compound; system; method; remark; electromechanical coupling kt² [%]
wurtzite GaN with In on 33.3% of the cation sites; (0001) film at 0% biaxial strain, one quasi-random Ga32In16N48 cell; DFT (LDA); not checked against measurements; 2.6
wurtzite GaN containing 4.17 at.% antimony relative to total cations; fully relaxed, single Ga46Sb2N48 SQS; DFT-PBEsol; "not checked against measurements; functionals disagree widely"; 0.0
wurtzite GaN containing 50 at.% scandium relative to total cations; fully relaxed, single Ga24Sc24N48 SQS; DFT (r2SCAN); not checked against measurements; 23.1
wurtzite Al0.67Sc0.33N with Ca on 2.08% of the cation sites and Si on 2.08% of the cation sites; stress-free, one quasi-random Al30Sc16SiCaN48 cell; DFT-PBEsol; the same calculation in r2SCAN+rVV10 missed its lab check; 23.4
wurtzite GaN containing 4.17 at.% boron relative to total cations; (0001) thin film under +3% biaxial strain, one quasirandom Ga46B2N48 supercell; r²SCAN+rVV10; not checked against measurements; 3.6
wurtzite AlN with Li on 8.33% of the cation sites and Ti on 16.7% of the cation sites; stress-free, one quasi-random Al36Ti8Li4N48 cell; hybrid DFT (HSE06); the same calculation in r2SCAN+rVV10 missed its lab check; 12.5
wurtzite ZnO containing 8.33 at.% magnesium relative to total cations; fully relaxed, single Zn44Mg4O48 SQS; DFT (r2SCAN); not checked against measurements; 8.6
wurtzite ZnO with 2.08% uncompensated vacancies on the oxygen sublattice; fully relaxed Zn48O47 supercell; DFT-PBEsol; not checked against measurements; 6.5